Computed values

Formula  Symmetry  System  Method  Theoretical energy gap [eV]  experiment
zinc-blende GaP  F-43m, #216  -  DFT (PBEsol)  1.46  band gap = 2.24 eV (p-type)
Pb2HfTiO6  P4mm, #99  -  r2SCAN0  3.87  -
galena (PbS)  Fm-3m  +2.4% uniaxial strain along [111]  DFT (PBEsol)  0.00  unstrained PbS (Fm-3m): band gap = 0.41 eV (bulk)
Ni2Ga2N  P4/mmm, #123  -  DFT-LDA  0.00  -